{"compound": "HfZr2TiN4", "space_group": "P3m1", "system": "neutral antisite Hf on the Ti sublattice, 32-atom cell, from the pure elements", "method": "r²SCAN", "remark": "doubtful", "defect formation energy [eV]": -0.4}
{"compound": "TiIrCo6", "space_group": "P4/mmm", "system": "neutral antisite Co on the Ir sublattice, 32-atom cell, from the pure elements", "method": "SevenNet-l3i5 (machine-learned potential)", "defect formation energy [eV]": -0.2}
{"compound": "BaPdGe2", "space_group": "R-3m", "system": "neutral vacancy on the Pd sublattice, 52-atom cell, from the pure elements", "method": "AM05", "remark": "doubtful: it includes the strain energy of another functional's geometry", "defect formation energy [eV]": 1.9}
{"compound": "SrPtAl6", "space_group": "P4/mmm", "system": "neutral vacancy on the Sr sublattice, 32-atom cell, from the pure elements", "method": "vdW-DF-C09", "remark": "doubtful: it includes the strain energy of another functional's geometry", "defect formation energy [eV]": 3.4}
{"compound": "Fe12B5Si", "space_group": "Immm", "system": "neutral Si-on-Fe antisite (14-fold site), 36-atom cell, from the pure elements", "method": "GGA-PBEsol", "defect formation energy [eV]": 0.3}
{"compound": "ZrMoSi4C6", "space_group": "Pmm2", "system": "neutral vacancy on the Si sublattice (site 2 of 4), 48-atom cell, from the pure elements", "method": "PET-OMAD-S (machine-learned potential)", "defect formation energy [eV]": 5.8}
{"compound": "ordered Sn0.5Ge0.5Se", "space_group": "Cm", "system": "neutral vacancy on the Se sublattice (site 3 of 8), 48-atom cell, from the pure elements", "method": "r²SCAN", "remark": "doubtful: it includes the strain energy of another functional's geometry", "defect formation energy [eV]": 2.2}
{"compound": "Ru5Pt", "space_group": "P-62m", "system": "neutral Ru-on-Pt antisite, 36-atom cell, Ru-rich", "method": "mBEEF", "remark": "doubtful: it includes the strain energy of another functional's geometry", "defect formation energy [eV]": -0.1}
{"compound": "In8P4As3Sb", "space_group": "P3m1", "system": "neutral vacancy on the In sublattice (site 1 of 8), 48-atom cell, from the pure elements", "method": "HSE", "remark": "doubtful: it includes the strain energy of another functional's geometry", "defect formation energy [eV]": 4.9}
{"compound": "SnNb2MoS8", "space_group": "P3m1", "system": "neutral S vacancy (site 1 of 8), 36-atom cell, from the pure elements", "method": "rVV10", "defect formation energy [eV]": 2.4}
{"compound": "PdCu", "space_group": "R-3m", "system": "neutral vacancy on the Cu sublattice, 32-atom cell, Pd-rich", "method": "r²SCAN", "defect formation energy [eV]": 1.0}
{"compound": "Y4N2STe2", "space_group": "C2/m", "system": "neutral H interstitial, 27-atom cell, from the pure elements", "method": "HSE", "remark": "doubtful: it includes the strain energy of another functional's geometry", "defect formation energy [eV]": 0.4}
{"compound": "CaCu6Sb4", "space_group": "P3", "system": "neutral vacancy on the Sb sublattice (7-fold site), 33-atom cell, from the pure elements", "method": "GGA-PBEsol", "defect formation energy [eV]": 0.9}
{"compound": "Zr2Ti3NbN6", "space_group": "Pmm2", "system": "neutral vacancy on the N sublattice (site 2 of 6), 48-atom cell, from the pure elements", "method": "r²SCAN+D3(BJ)-ATM", "defect formation energy [eV]": 2.6}
{"compound": "UFe8Al4", "space_group": "C2/m", "system": "neutral antisite Al on the Fe sublattice (site 1 of 2), 26-atom cell, from the pure elements", "method": "GGA-PBEsol", "remark": "doubtful", "defect formation energy [eV]": -0.1}
{"compound": "MgCdZn2O4", "space_group": "I-42m", "system": "neutral antisite Mg on the Zn sublattice, 32-atom cell, from the pure elements", "method": "MACE-MPA-0 (machine-learned potential)", "defect formation energy [eV]": -2.4}